## ruthenium in P63/mmc, ordered alloy with Ir substituting for 1 of 16 Ru atoms, neutral Ru15Ir cell of symmetry P-6m2
GGA-PBEsol results
mean lattice constant a (of the host's cell): 2.693 Å
mean lattice constant c (of the host's cell): 4.255 Å

## Mo in Im-3m, ordered alloy with Au on 1 of 16 Mo sites, neutral Mo15Au cell of symmetry Pm-3m
RPBE results
mean lattice constant a (of the host's cell): 3.185 Å

## copper in Fm-3m, ordered alloy with Hf substituting for 1 of 16 Cu atoms, neutral Cu15Hf cell of symmetry Im-3m
GGA-PBEsol results
mean lattice constant a (of the host's cell): 3.629 Å

## W in Im-3m, ordered alloy with Zn on 1 of 16 W sites, neutral W15Zn cell of symmetry Pm-3m
RPBE results
mean lattice constant a (of the host's cell): 3.190 Å